compound	space group	case	functional	remark	result
low-density a-InGaZnO4 (ρ = 5.53 g/cm³)	-	Ga atom (neighbours O at 1.86, 1.86 and 1.89 Å; nearest metal Zn at 3.18 Å; 1.78 Å from the defect) with the most spin in its sphere at an O vacancy (charge +1; the missing O was bonded to 2 In and 1 Ga; nearest metals Ga at 1.8 Å, In at 2.4 Å, In at 3.0 Å, Zn at 3.1 Å and In at 3.4 Å)	DFT-r2SCAN	not checked against measurements; a learned potential made the glass; it may ionize in a larger cell; this method's Ga and In couplings were 30 to 70% too small in two measured radicals; the isotropic part lacks core polarization; this form is never the stable one in HSE06	isotropic average Tr(A)/3 of the ⁶⁹Ga hyperfine tensor 2323 MHz; smallest-magnitude principal value of the ⁶⁹Ga hyperfine tensor 2261 MHz; intermediate-magnitude principal value of the ⁶⁹Ga hyperfine tensor 2264 MHz; principal ⁶⁹Ga HFCC (largest in magnitude) 2446 MHz
clean Ru(0001)	-	RuO4 adsorbed on a full inhibitor layer of benzaldehyde (bound by benzaldehyde → C7H5O* + ½ H2; 2.5 per nm²), 1.57 nm² cell, gas at 10 Pa	transition-state theory on r2SCAN+rVV10	not checked against measurements; with estimated vibrations	log10 of the equilibrium fractional coverage by the intact molecule at 250 °C, ignoring reactions 0.0
N dangling bond (backed by two Si) with added H near the interface of SiO2 on Si3N4	-	6.0 Å into the amorphous Si3N4 from interface 2	DFT-r2SCAN	one site in one model; this method missed its lab check	r(N-H) at charge 0 1.028 angstrom; harmonic-approximation N-H stretch wavenumber ν̃ at q = 0 3221 1/cm; anharmonic N-H stretch LVM frequency, charge state 0 2988 1/cm; harmonic N-D stretch wavenumber at charge state 0 2354 1/cm; N-D local vibrational mode (LVM) frequency with anharmonic correction, charge state 0 2230 1/cm
w-GaN:Sc with Sc at 25% of cation sites	-	(0001) film at +3% biaxial strain, one quasi-random Ga36Sc12N48 cell, uniform polarization reversal through the layered hexagonal structure	DFT (LDA)	not checked against measurements	polarisation switching barrier 224.3 meV per formula unit; ΔE(reversed − initial), same dopant site occupancy 2.6 meV per formula unit
titanium trialuminide	I4/mmm, #139	carbon interstitial (C_i), most stable site, C next to 4 Al and 2 Ti, C taken from diamond	PBEsol on rescaled r2SCAN geometries	not checked against measurements	energy of solution ΔE_sol (ZPE not included) 0.42 eV
amorphous In2O3	-	O atom (bonded to 5 In; to 4 In without the defect; 3.62 Å from the defect) at interstitial H (charge -1; as a hydroxyl; nearest metals In at 2.6 Å, In at 2.7 Å, In at 2.8 Å, In at 2.9 Å and In at 2.9 Å)	DFT-r2SCAN	such values missed their lab check; a learned potential made the glass; it may ionize in a larger cell; metals trap two of the electrons, and in HSE06 such forms are almost never as stable as charge +1; includes a lasting rearrangement of the glass	C_Q (e²qQ/h) of ¹⁷O 2.37 MHz; asymmetry parameter of the nuclear quadrupole interaction 0.48
C15 Cr2Ti	-	r2SCAN structure	DFT-r2SCAN	-	vF (Fermi-surface average) 4.72 ×10⁵ m/s
chlorine adatom on zinc-precovered rhodium (111) (11.9 × 10¹⁴ Zn atoms/cm²)	-	1.01 nm² cell	r2SCAN+rVV10//rev-vdW-DF2	the same calculation in rev-vdW-DF2 missed its lab check on clean surfaces; the surface itself rearranges; the layer rearranges into a higher form than its reference, and a lower one may exist; the slab's lower magnetic state isn't used	ΔE_ads (negative for stable adsorption) -3.67 eV; ΔΔE_ads vs. clean surface (positive = weaker binding) 0.14 eV
gas-phase reaction Ru(hfac)2(CO)2 → Ru(hfac)(CO)2 + hfac	-	hfac: hexafluoroacetylacetonate	r2SCAN-D4//PBE0-D3(BJ)	not checked against measurements	ΔH_rxn at 298 K 343.7 kJ mol⁻¹
gaseous SiCl2(NMe3)	-	name: dichloro(trimethylamine)silicon	ωB97X-D3(BJ)	-	Hirshfeld charge on Si 0.09 e; net charge on each Cl atom from Hirshfeld population analysis -0.21 e; Hirshfeld charge on the trimethylamine ligand 0.32 e
Li adatom on free-standing DV-graphene with 4 rim C atoms exchanged for N	-	where it lands	r2SCAN+rVV10	this method missed its lab check	absolute out-of-plane displacement from the sheet mid-plane 0.00 angstrom
(001)-oriented polar orthorhombic Hf0.5Zr0.5O2 (space group Pca2_1) between short-circuited (110)-oriented molybdenum electrodes	-	8 cation planes thick, ordered alloy, at -1% biaxial strain, bcc Mo strained to fit the film, abrupt single-domain model, polarization counted from cubic fluorite	r2SCAN+rVV10	not checked against measurements	out-of-plane electric field Ez inside the film (negative if antiparallel to P) -0.1 MV/cm